At the r²SCAN level, Y₆GeTe₂S₃ (C2/m) shows a number of 4d electrons per yttrium atom in filled states of 2.1, a number of 4s electrons per germanium atom in filled states of 1.3, a normalized first moment of the occupied Ge 4s projected density of states about EF of -8.59 eV, a number of 4p electrons per germanium atom in filled states of 3.3, a normalized first moment of the occupied Ge 4p projected density of states about EF of -2.07 eV and a number of 5s electrons per tellurium atom in filled states of 1.6.
At the r²SCAN level, Ga₄Co₅Ge (P4/mmm) shows a number of 4s electrons per germanium atom in filled states of 1.3, a normalized first moment of the occupied Ge 4s projected density of states about EF of -9.96 eV, a number of 4p electrons per germanium atom in filled states of 2.9 and a normalized first moment of the occupied Ge 4p projected density of states about EF of -5.17 eV.
According to r2SCAN+U, FeMgCuLaO₆ (Pc) has an electron effective mass me* at 24° to [101] of 0.70 m_e, an electron effective mass along [010] of 1.7 m_e and an electron effective mass me* at 13° to [101̄] of 2.4 m_e.
According to r²SCAN, Pb₃RaO₄ (P6̄2c) has a calculated E_gap of 2.42 eV.